Simulation summary

Formula	System	Theory	Remark	Result
gas-phase reaction Co(acac)3 + HF → CoF(acac)2 + Hacac	acac: acetylacetonato	transition-state theory on r2SCAN-D4//PBE0-D3(BJ)	not checked against measurements; the saddle lies below the separated products; the functionals disagree widely; a ground state's spin is unsure; the products need a change of spin; the barrier from the reactants' complex may be much higher	log10 of the pseudo-first-order rate coefficient (s⁻¹) at 200 °C under 100 Pa of the co-reactant -6.7; log10 of the pseudo-first-order rate coefficient (s⁻¹) at 300 °C under 100 Pa of the co-reactant -4.9; log10 of the pseudo-first-order rate coefficient (s⁻¹) at 400 °C under 100 Pa of the co-reactant -3.6
gas-phase reaction ZrF4 + H2S → ZrF3(SH) + HF	-	transition-state theory on CCSD(T)//PBE0-D3(BJ)	not checked against measurements; the saddle lies below the separated products; the barrier from the reactants' complex may be much higher	log10 of the pseudo-first-order rate coefficient (s⁻¹) at 200 °C under 100 Pa of the co-reactant -3.1; log10 of the pseudo-first-order rate coefficient (s⁻¹) at 300 °C under 100 Pa of the co-reactant -2.0; log10 of the pseudo-first-order rate coefficient (s⁻¹) at 400 °C under 100 Pa of the co-reactant -1.2
gas-phase reaction Zr(OMe)4 + H2O → Zr(OH)(OMe)3 + MeOH	-	transition-state theory on r2SCAN-D4//PBE0-D3(BJ)	not checked against measurements; the saddle lies below the separated products; the reactants first form a complex; the barrier from the reactants' complex may be much higher	log10 of the pseudo-first-order rate coefficient (s⁻¹) at 200 °C under 100 Pa of the co-reactant 4.8; log10 of the pseudo-first-order rate coefficient (s⁻¹) at 300 °C under 100 Pa of the co-reactant 4.6; log10 of the pseudo-first-order rate coefficient (s⁻¹) at 400 °C under 100 Pa of the co-reactant 4.4
gas-phase reaction Rh(acac)(C2H4)2 + H2 → RhH(C2H4)2 + Hacac	acac: acetylacetonato	transition-state theory on ωB97M(2)//PBE0-D3(BJ)	not checked against measurements; the saddle lies below the separated products; oxidative addition wasn't searched	log10 of the pseudo-first-order rate coefficient (s⁻¹) at 200 °C under 100 Pa of the co-reactant -9.1; log10 of the pseudo-first-order rate coefficient (s⁻¹) at 300 °C under 100 Pa of the co-reactant -6.7; log10 of the pseudo-first-order rate coefficient (s⁻¹) at 400 °C under 100 Pa of the co-reactant -5.0
gas-phase reaction Al(iPr-amd)3 + H2O → Al(OH)(iPr-amd)2 + HiPr-amd	iPr-amd: N,N'-diisopropylacetamidinato	transition-state theory on ωB97M(2)//PBE0-D3(BJ)	not checked against measurements; the barrier from the reactants' complex may be much higher	log10 of the pseudo-first-order rate coefficient (s⁻¹) at 200 °C under 100 Pa of the co-reactant -3.8; log10 of the pseudo-first-order rate coefficient (s⁻¹) at 300 °C under 100 Pa of the co-reactant -2.8; log10 of the pseudo-first-order rate coefficient (s⁻¹) at 400 °C under 100 Pa of the co-reactant -2.1
gas-phase reaction WOBr4 + NH3 → WOBr3(NH2) + HBr	-	transition-state theory on r2SCAN-D4//ωB97M-V	not checked against measurements; the program warned about an electronic state; the barrier from the reactants' complex may be much higher	log10 of the pseudo-first-order rate coefficient (s⁻¹) at 200 °C under 100 Pa of the co-reactant -2.8; log10 of the pseudo-first-order rate coefficient (s⁻¹) at 300 °C under 100 Pa of the co-reactant -1.9; log10 of the pseudo-first-order rate coefficient (s⁻¹) at 400 °C under 100 Pa of the co-reactant -1.2
gas-phase reaction CrCp2 + NH3 → CrCp(NH2) + CpH	-	transition-state theory on r2SCAN-D4//PBE0-D3(BJ)	not checked against measurements; a ground state's spin is unsure; the products need a change of spin; the barrier from the reactants' complex may be much higher	log10 of the pseudo-first-order rate coefficient (s⁻¹) at 200 °C under 100 Pa of the co-reactant -13.3; log10 of the pseudo-first-order rate coefficient (s⁻¹) at 300 °C under 100 Pa of the co-reactant -10.6; log10 of the pseudo-first-order rate coefficient (s⁻¹) at 400 °C under 100 Pa of the co-reactant -8.6
gas-phase reaction As(OiPr)3 + NH3 → As(NH2)(OiPr)2 + iPrOH	-	transition-state theory on r2SCAN-D4//PBE0-D3(BJ)	not checked against measurements; the barrier from the reactants' complex may be much higher	log10 of the pseudo-first-order rate coefficient (s⁻¹) at 200 °C under 100 Pa of the co-reactant -7.9; log10 of the pseudo-first-order rate coefficient (s⁻¹) at 300 °C under 100 Pa of the co-reactant -6.2; log10 of the pseudo-first-order rate coefficient (s⁻¹) at 400 °C under 100 Pa of the co-reactant -4.9
gas-phase reaction SeBr2 + NH3 → SeBr(NH2) + HBr	-	transition-state theory on ωB97M(2)//PBE0-D3(BJ)	not checked against measurements; the barrier from the reactants' complex may be much higher	log10 of the pseudo-first-order rate coefficient (s⁻¹) at 200 °C under 100 Pa of the co-reactant -1.3; log10 of the pseudo-first-order rate coefficient (s⁻¹) at 300 °C under 100 Pa of the co-reactant -0.7; log10 of the pseudo-first-order rate coefficient (s⁻¹) at 400 °C under 100 Pa of the co-reactant -0.2
gas-phase reaction Mo(iPrCp)2H2 + NH3 → Mo(iPrCp)H2(NH2) + iPrCpH	-	transition-state theory on ωB97M-V//PBE0-D3(BJ)	not checked against measurements; the saddle lies below the separated products; the functionals disagree widely; the barrier from the reactants' complex may be much higher	log10 of the pseudo-first-order rate coefficient (s⁻¹) at 200 °C under 100 Pa of the co-reactant -22.5; log10 of the pseudo-first-order rate coefficient (s⁻¹) at 300 °C under 100 Pa of the co-reactant -18.2; log10 of the pseudo-first-order rate coefficient (s⁻¹) at 400 °C under 100 Pa of the co-reactant -15.2
gas-phase reaction NbBr5 + NH3 → NbBr4(NH2) + HBr	-	transition-state theory on PBE0-D3(BJ)	not checked against measurements; the barrier from the reactants' complex may be much higher	log10 of the pseudo-first-order rate coefficient (s⁻¹) at 200 °C under 100 Pa of the co-reactant -1.2; log10 of the pseudo-first-order rate coefficient (s⁻¹) at 300 °C under 100 Pa of the co-reactant -0.6; log10 of the pseudo-first-order rate coefficient (s⁻¹) at 400 °C under 100 Pa of the co-reactant -0.1
gas-phase reaction W(NEtMe)6 + H2O → W(NEtMe)5(OH) + HNEtMe	-	transition-state theory on r2SCAN-D4//PBE0-D3(BJ)	not checked against measurements; the barrier from the reactants' complex may be much higher	log10 of the pseudo-first-order rate coefficient (s⁻¹) at 200 °C under 100 Pa of the co-reactant -18.2; log10 of the pseudo-first-order rate coefficient (s⁻¹) at 300 °C under 100 Pa of the co-reactant -14.8; log10 of the pseudo-first-order rate coefficient (s⁻¹) at 400 °C under 100 Pa of the co-reactant -12.4
gas-phase reaction MoOCl3 + NH3 → MoOCl2(NH2) + HCl	-	transition-state theory on r2SCAN-D4//PBE0-D3(BJ)	not checked against measurements; the saddle lies below the separated products; the barrier from the reactants' complex may be much higher	log10 of the pseudo-first-order rate coefficient (s⁻¹) at 200 °C under 100 Pa of the co-reactant -1.8; log10 of the pseudo-first-order rate coefficient (s⁻¹) at 300 °C under 100 Pa of the co-reactant -1.0; log10 of the pseudo-first-order rate coefficient (s⁻¹) at 400 °C under 100 Pa of the co-reactant -0.4
gas-phase reaction SiMe3Cl + HF → SiMe2FCl + CH4	-	transition-state theory on CCSD(T)//PBE0-D3(BJ)	not checked against measurements; the barrier from the reactants' complex may be much higher	log10 of the pseudo-first-order rate coefficient (s⁻¹) at 200 °C under 100 Pa of the co-reactant -13.7; log10 of the pseudo-first-order rate coefficient (s⁻¹) at 300 °C under 100 Pa of the co-reactant -10.8; log10 of the pseudo-first-order rate coefficient (s⁻¹) at 400 °C under 100 Pa of the co-reactant -8.8
gas-phase reaction CrCp2 + H2O → CrCp(OH) + CpH	-	transition-state theory on CCSD(T)//PBE0-D3(BJ)	not checked against measurements; a ground state's spin is unsure; the program warned about an electronic state; the products need a change of spin; the barrier from the reactants' complex may be much higher	log10 of the pseudo-first-order rate coefficient (s⁻¹) at 200 °C under 100 Pa of the co-reactant -8.0; log10 of the pseudo-first-order rate coefficient (s⁻¹) at 300 °C under 100 Pa of the co-reactant -6.2; log10 of the pseudo-first-order rate coefficient (s⁻¹) at 400 °C under 100 Pa of the co-reactant -4.9
gas-phase reaction MoBr4 + NH3 → MoBr3(NH2) + HBr	-	transition-state theory on PBE0-D3(BJ)	not checked against measurements; the barrier from the reactants' complex may be much higher	log10 of the pseudo-first-order rate coefficient (s⁻¹) at 200 °C under 100 Pa of the co-reactant -3.5; log10 of the pseudo-first-order rate coefficient (s⁻¹) at 300 °C under 100 Pa of the co-reactant -2.3; log10 of the pseudo-first-order rate coefficient (s⁻¹) at 400 °C under 100 Pa of the co-reactant -1.4
gas-phase reaction SiHMe(OEt)2 + HF → SiHF(OEt)2 + CH4	-	transition-state theory on CCSD(T)//PBE0-D3(BJ)	not checked against measurements; the barrier from the reactants' complex may be much higher	log10 of the pseudo-first-order rate coefficient (s⁻¹) at 200 °C under 100 Pa of the co-reactant -13.9; log10 of the pseudo-first-order rate coefficient (s⁻¹) at 300 °C under 100 Pa of the co-reactant -11.1; log10 of the pseudo-first-order rate coefficient (s⁻¹) at 400 °C under 100 Pa of the co-reactant -9.2
the gas-phase reaction MgEt2 + H2O → MgEt(OH) + C2H6	-	transition-state theory on PBE0-D3(BJ)	not checked against measurements; the reactants first form a complex; the barrier from the reactants' complex may be much higher; at the collision or kT/h limit	log10 of the pseudo-first-order rate coefficient (s⁻¹) at 200 °C under 100 Pa of the co-reactant 7.0
gas-phase reaction Sn(OtBu)4 + H2S → Sn(OtBu)3(SH) + tBuOH	-	transition-state theory on ωB97M-V//PBE0-D3(BJ)	not checked against measurements; the barrier from the reactants' complex may be much higher	log10 of the pseudo-first-order rate coefficient (s⁻¹) at 200 °C under 100 Pa of the co-reactant -1.7; log10 of the pseudo-first-order rate coefficient (s⁻¹) at 300 °C under 100 Pa of the co-reactant -1.0; log10 of the pseudo-first-order rate coefficient (s⁻¹) at 400 °C under 100 Pa of the co-reactant -0.5
gas-phase reaction MoCpMe(CO)3 + H2 → MoHMe(CO)3 + CpH	-	transition-state theory on ωB97M-V//PBE0-D3(BJ)	not checked against measurements; oxidative addition wasn't searched	log10 of the pseudo-first-order rate coefficient (s⁻¹) at 200 °C under 100 Pa of the co-reactant -23.0; log10 of the pseudo-first-order rate coefficient (s⁻¹) at 300 °C under 100 Pa of the co-reactant -18.2; log10 of the pseudo-first-order rate coefficient (s⁻¹) at 400 °C under 100 Pa of the co-reactant -14.8
gas-phase reaction GaMe2Cl + H2O → GaMeCl(OH) + CH4	-	transition-state theory on ωB97M(2)//PBE0-D3(BJ)	not checked against measurements; the barrier from the reactants' complex may be much higher	log10 of the pseudo-first-order rate coefficient (s⁻¹) at 200 °C under 100 Pa of the co-reactant -4.6; log10 of the pseudo-first-order rate coefficient (s⁻¹) at 300 °C under 100 Pa of the co-reactant -3.3; log10 of the pseudo-first-order rate coefficient (s⁻¹) at 400 °C under 100 Pa of the co-reactant -2.4
the gas-phase reaction RuF5 + SiH4 → RuHF4 + SiH3F	-	transition-state theory on CCSD(T)//PBE0-D3(BJ)	not checked against measurements; the reactants first form a complex; oxidative addition wasn't searched; at the collision or kT/h limit	log10 of the pseudo-first-order rate coefficient (s⁻¹) at 300 °C under 100 Pa of the co-reactant 6.8
gas-phase reaction Bi(OMe)3 + NH3 → Bi(NH2)(OMe)2 + MeOH	-	transition-state theory on PBE0-D3(BJ)	not checked against measurements; the saddle lies below the separated products; the barrier from the reactants' complex may be much higher	log10 of the pseudo-first-order rate coefficient (s⁻¹) at 200 °C under 100 Pa of the co-reactant -0.3; log10 of the pseudo-first-order rate coefficient (s⁻¹) at 300 °C under 100 Pa of the co-reactant 0.2; log10 of the pseudo-first-order rate coefficient (s⁻¹) at 400 °C under 100 Pa of the co-reactant 0.5
the gas-phase reaction Si2H6 + H2O → SiH2(SiH3)(OH) + H2	-	transition-state theory on PBE0-D3(BJ)	not checked against measurements; the barrier from the reactants' complex may be much higher	log10 of the pseudo-first-order rate coefficient (s⁻¹) at 200 °C under 100 Pa of the co-reactant -12.4; log10 of the pseudo-first-order rate coefficient (s⁻¹) at 300 °C under 100 Pa of the co-reactant -9.6; log10 of the pseudo-first-order rate coefficient (s⁻¹) at 400 °C under 100 Pa of the co-reactant -7.7